Computed values

At the r²SCAN+rVV10 level, a free-standing (001) slab of polar orthorhombic (Pca21) ZrO2 with 6 cation layers (polar c axis, +1.5% in-plane biaxial strain, unpassivated, face labels refer to the polarization before relaxation) (remark: not checked against measurements; the film left that phase as it relaxed, and what it became depends on the search) shows a spacing between cation layers 1 and 2 (counted from the polarization's positive face) of 2.237 Å, a spacing between cation layers 2 and 3 (counted from the polarization's positive face) of 2.823 Å, a spacing between cation layers 3 and 4 (counted from the polarization's positive face) of 2.280 Å, a spacing between cation layers 4 and 5 (counted from the polarization's positive face) of 2.823 Å and a spacing between cation layers 5 and 6 (counted from the polarization's positive face) of 2.237 Å.